LAK on r2SCAN geometries run on melt-quenched amorphous InGaZnO4 (quench rate 3 K/ps), O atom (bonded to 1 In, 1 Ga and 2 Zn; 3.09 Å from the defect) at an O vacancy holding two H (charge 0; as two H on metals; the missing O was bonded to 1 In, 1 Ga and 2 Zn; nearest metals Ga at 1.9 Å, Zn at 2.2 Å, In at 2.4 Å, Zn at 2.5 Å and Ga at 3.5 Å) (remark: such values missed their lab check; a learned potential made the glass) finished: electric quadrupole coupling constant C_Q of the O-17 nucleus = 2.34 MHz